DFT results

According to HSE06 on r2SCAN+rVV10 geometries, a bilayer of SnSSe (S-Sn-Se from the bottom) on SnSSe (Se-Sn-S from the bottom) in AcB CbA stacking (sites lettered from the bottom, anions in capitals) (remark: not checked against measurements) has a theoretical bandgap energy of 1.53 eV. According to HSE06-D3(BJ)//r2SCAN+rVV10, the reaction H* + H* → H2(g) (recombinative desorption) at two bonded surface atoms (Ga-H and P-H) on otherwise clean GaP(110) (1.25 nm² cell) (remark: r2SCAN+rVV10 missed its lab check on barriers; a higher saddle may lie on the way; a state may be no true minimum) has a reverse activation energy relative to the adsorbed products of 1.34 eV. According to r2SCAN with HSE06 band edges, an interstitial Cl atom (Cl<sub>i</sub>) in ZrO<sub>2</sub> [Pca2<sub>1</sub>, no. 29] (remark: a lower state may be missing; a charge may not be stable; the carriers may be the host's own; the host's gap may be too narrow; the carriers probably lie mostly on the host's atoms) has a trap level E<sub>t</sub> − E<sub>v</sub> (−4/−3) of 5.26 eV and a trap depth E<sub>c</sub> − E<sub>t</sub> (−4/−3) of 0.24 eV. According to rev-vdW-DF2, the band of the C-C stretch of CH bonded to two C and Hf (2 modes per cell) at the reacting site after the step O-H* + (O)2Hf(C5H5)(NMe2)* → (O)3Hf(C5H5)* + HNMe2 (earlier: HfCp(NMe2)3 binds at O-H and loses NMe2 as HNMe2, then the grafted group loses NMe2 as HNMe2 to another O-H) on amorphous SiO<sub>2</sub> with 4.1 OH/nm² (1.5 nm² cell) (remark: such values missed their lab check in r2SCAN+rVV10; one small patch, and a learned potential made the glass; the product may have lower forms) has a harmonic freq. (intensity-weighted avg.) of 1358 cm⁻¹. According to r2SCAN on HSE06 geometries, an In–Ti defect pair (In<sub>Hf</sub>–Ti<sub>Hf</sub>) in monoclinic HfO<sub>2</sub> (charge 0, spin 1/2, about C1 symmetry, nucleus: O with 3 Hf at 2.14 to 2.22 Å and 1 Ti at 2.27 Å, 2.85 Å from the atom with the most spin) (remark: a lower, rearranged state exists; in a test radical the isotropic part was over 25% off the all-electron value) has an isotropic ¹⁷O HFCC of -3.93 MHz and a ¹⁷O dipolar hyperfine coupling T (A∥ = a<sub>iso</sub> + 2T) of -3.59 MHz. According to r²SCAN, oxygen interstitial in a-InGaZnO<sub>4</sub> (charge -1, with O bonded to Ga at 1.93 Å, Ga at 2.01 Å, In at 2.13 Å) (remark: a learned potential made the glass) has a net charge on that O (Bader partitioning) of -1.00 e. At the r2SCAN+rVV10 level, a Si atom (bonded to H and 3 Cl, and to N of the surface) of intact adsorbed SiHCl3 on clean AlN(10-10) (coverage 1.08 per nm²) (remark: partly dissociated, with a bond stretched by over 18%; at best metastable, as a reacted form is lower) shows a length of the Si–H bond of 1.70 Å, a smallest bond length d(Si–Cl) of 2.04 Å, a d<sub>max</sub>(Si–Cl) of 2.51 Å, a silicon–nitrogen bond distance to the surface of 1.72 Å and a z coordinate relative to the highest non-hydrogen atom of the slab without adsorbate of 1.8 Å. According to r²SCAN, a Ga atom (bonded to 4 O at 1.80 to 1.90 Å) in amorphous gallium zinc oxide with an atomic Ga:Zn ratio of 1:1 (defect-free, quenched sample 8) (remark: such values missed their lab check; a learned potential made the glass) has a ⁷¹Ga quadrupolar coupling constant C_Q of 21.0 MHz and an electric-field-gradient (EFG) asymmetry η of 0.46. According to r2SCAN molecular dynamics, one impact of a neutral 25 eV H atom on bare Ru(0001) slab (incident along the normal, on a line that passes 0.77 Å from Ru at the top and 1.30 Å from Ru 2.0 Å below the top, slab at 0 K, depths below the host's highest atom, negative above it) (remark: one trajectory, not a mean; leaves out the loss to the electrons, which may be larger) has a potential energy gain after 13.5 fs of -1.13 eV and a potential energy gain after 59.4 fs of 0.75 eV. At the PBE0-D3(BJ)//ωB97X-D3(BJ) level, the gas-phase oxidative addition TaHCp2 + HF → TaH2Cp2F (remark: the same calculation in ωB97M-V missed its lab check on activation energies; strong spin-orbit coupling is left out) shows an enthalpy of the singlet transition state relative to the separated reactants at 298 K of -20.2 kJ mol⁻¹. At the rev-vdW-DF2 level, the reaction Cu<sub>4</sub>(O<sub>2</sub>CCF<sub>3</sub>)<sub>4</sub>(cr) = Cu<sub>4</sub>(O<sub>2</sub>CCF<sub>3</sub>)<sub>4</sub>(g) (molecular crystal, space group P21/c, 4 formula units per primitive cell, an ordered model of a disordered crystal) (remark: this method missed its lab check on differences between like compounds; this functional's sublimation energies depend on the pseudopotentials) shows a sublimation energy at 0 K without ZPE of 134.2 kJ mol⁻¹, a sublimation enthalpy at 298 K from the static energy with a −2RT correction of 129.3 kJ mol⁻¹, a negative of the intermolecular lattice energy of 149.6 kJ mol⁻¹ and an energy of the gas-phase optimised molecule relative to the isolated molecule in its crystal conformation of -15.4 kJ mol⁻¹. At the r2SCAN+rVV10 level, an adatom of Cr on free-standing monolayer InSe (remark: such values missed their lab check) shows a trap level E<sub>t</sub> − E<sub>v</sub> (+1/+2) of -0.43 eV, a trap depth E<sub>c</sub> − E<sub>t</sub> (+1/+2) of 2.50 eV, a vacuum-referenced (+2/+1) charge transition level of -6.70 eV, a trap level E<sub>t</sub> − E<sub>v</sub> (0/+1) of 1.30 eV, a trap depth E<sub>c</sub> − E<sub>t</sub> (0/+1) of 0.77 eV and a vacuum-referenced (+1/0) charge transition level of -4.97 eV.